transition-state theory on r²SCAN+rVV10 run on amorphous Si3N4 surface with 4.3 NH2 nm⁻² and 4.3 NH nm⁻², reaction [C5H7O2]* + Ru(cymene)(chd) → [C5H7O2]Ru(cymene)* + chd (Ru(cymene)(chd) = (1,3-cyclohexadiene)(p-cymene)ruthenium) at a full inhibitor layer of acetylacetone (enol) (bound by Hacac + NH2* → C5H7O2* + NH3; 3.4 per nm²), 10 Pa gas pressure, 1.16 nm² cell (remark: not checked against measurements; its edge-sharing tetrahedra may be unusually reactive; no saddle was found; one patch of a glass that a learned potential made; the products lie above the transition state; the slab has a lower form; with estimated vibrations) finished: log10(r_net / s⁻¹) per site at 150 °C, competing reactions neglected = -25.6, log10(r_net / s⁻¹) per site at 250 °C, competing reactions neglected = -20.7, log10(r_net / s⁻¹) per site at 350 °C, competing reactions neglected = -17.4
transition-state theory on optB88-vdW//r²SCAN+rVV10 run on SiOCH model surface of methylated a-SiO2 (2.8 Si-CH3/nm², 1.4 OH/nm²), reaction O-H* + HfCp(NMe2)3 → O-Hf(C5H5)(NMe2)2* + HNMe2 (HfCp(NMe2)3 = (cyclopentadienyl)tris(dimethylamido)hafnium), 10 Pa gas pressure, 1.45 nm² cell (remark: r2SCAN+rVV10 missed its lab check on sticking probabilities; one patch of a glass that a learned potential made; the slab may have a lower form) finished: log10(r_net / s⁻¹) per site at 150 °C, competing reactions neglected = 4.1, log10(r_net / s⁻¹) per site at 250 °C, competing reactions neglected = 4.1, log10(r_net / s⁻¹) per site at 350 °C, competing reactions neglected = 4.0, log10(r_net / s⁻¹) per site at 450 °C, competing reactions neglected = 3.8
transition-state theory on rev-vdW-DF2//r²SCAN+rVV10 run on Ru(0001) (clean surface), reaction AlMe3 → AlCH3* + CH3* + CH3* (in which further bonds part too; AlMe3 = trimethylaluminium), 10 Pa gas pressure, 1.01 nm² cell (remark: this method missed its lab check on sticking probabilities; an upper limit; no saddle was found; other bonds change too) finished: log10(r_net / s⁻¹) per site at 150 °C, competing reactions neglected = 4.5, log10(r_net / s⁻¹) per site at 250 °C, competing reactions neglected = 4.4, log10(r_net / s⁻¹) per site at 350 °C, competing reactions neglected = 4.4, log10(r_net / s⁻¹) per site at 450 °C, competing reactions neglected = 4.4
transition-state theory on rev-vdW-DF2//r²SCAN+rVV10 run on amorphous Al2O3 with 7.2×10¹⁴ OH/cm², reaction O-H* + Mo(NMe2)4 → O-Mo(NMe2)3* + HNMe2 (Mo(NMe2)4 = tetrakis(dimethylamido)molybdenum) at a full inhibitor layer of (dimethylamino)trimethylsilane (bound by SiMe3(NMe2) + H* → SiC3H9* + C2H7N; 2.7 per nm²), less one molecule per cell,, 10 Pa gas pressure, 1.11 nm² cell (remark: not checked against measurements; its electronic state is in doubt; one patch of a glass that a learned potential made; the slab has a lower form; with estimated vibrations) finished: log10(r_net / s⁻¹) per site at 150 °C, competing reactions neglected = -10.6, log10(r_net / s⁻¹) per site at 250 °C, competing reactions neglected = -9.5, log10(r_net / s⁻¹) per site at 350 °C, competing reactions neglected = -8.7
transition-state theory on optB88-vdW//r²SCAN+rVV10 run on amorphous HfO2 with 6.7×10¹⁴ OH/cm², reaction O-H* + Hf(NMe2)4 → O-Hf(NMe2)3* + HNMe2 (Hf(NMe2)4 = tetrakis(dimethylamido)hafnium) at a full inhibitor layer of methanethiol (bound by MeSH + OH* → CH3S* + H2O; 3.3 per nm²), 10 Pa gas pressure, 1.19 nm² cell (remark: not checked against measurements; from a constrained structure, not a true saddle; one patch of a glass that a learned potential made; with estimated vibrations) finished: log10(r_net / s⁻¹) per site at 150 °C, competing reactions neglected = 4.1, log10(r_net / s⁻¹) per site at 250 °C, competing reactions neglected = 4.1, log10(r_net / s⁻¹) per site at 350 °C, competing reactions neglected = 4.0
transition-state theory on optB88-vdW//r²SCAN+rVV10 run on W(110) (clean surface), reaction HfCl4 → HfCl3* + Cl* at a full inhibitor layer of butyl(dimethylamino)dimethylsilane (bound by SiMe2(nBu)(NMe2) → SiC8H20N* + ½ H2; 2.0 per nm²), less one molecule per cell,, 10 Pa gas pressure, 1.48 nm² cell (remark: not checked against measurements; from a constrained structure, not a true saddle; the rate leaves out the wait in a deeper state, so may be far too fast; the top may be a constrained point on the way into the layer; with estimated vibrations) finished: log10(r_net / s⁻¹) per site at 150 °C, competing reactions neglected = 4.1, log10(r_net / s⁻¹) per site at 250 °C, competing reactions neglected = 3.7, log10(r_net / s⁻¹) per site at 350 °C, competing reactions neglected = 3.0
transition-state theory on optB88-vdW//r²SCAN+rVV10 run on Cu(111) (clean surface), reaction [C6H12S]H* + RuO4 → [C6H12S]ORuO2(OH)* at a full inhibitor layer of hexanethiol (bound by HexSH → C6H13S* + ½ H2; 6.1 per nm²), 10 Pa gas pressure, 1.48 nm² cell (remark: not checked against measurements; from a constrained structure, not a true saddle; other bonds change too; the top may be a constrained point on the way into the layer; with estimated vibrations) finished: log10(r_net / s⁻¹) per site at 150 °C, competing reactions neglected = -12.7, log10(r_net / s⁻¹) per site at 250 °C, competing reactions neglected = -10.2, log10(r_net / s⁻¹) per site at 350 °C, competing reactions neglected = -8.4